Mg2CdTe3 in No. 9 was studied in r²SCAN, where its electronic dielectric permittivity ε_el (r2SCAN meta-GGA) equals 5.64.
Within RPBE, the chalcopyrite CdGeP2(1 1 0) surface is found to have an E_ads(C) from RPBE of 3.18 eV.
YMn8Fe4 in No. 8 was studied in r²SCAN, where its shear modulus G equals 65 GPa and its E equals 154 GPa.
Within r²SCAN, LaAu4Ge2 in No. 65 is found to have a shear modulus G of 24 GPa and an E of 66 GPa.
Within r²SCAN, the point defect V_O^0 in beta-Ga2O3 in No. 12 is found to have a net moment change per monovacancy (ΔM_vac) of 0.00 μ_B.
Ta3TeI4Br3 in P3m1 (no spin) was studied in HSE06+D3, where its computed E_gap equals 1.24 eV.
K2AgTaTe4 in No. 70 was studied in r2SCAN+rVV10, where its bulk modulus B_0 equals 19 GPa.
Within r²SCAN, La12Ni6Pb in No. 204 is found to have an enthalpy of formation of -0.31 eV per atom.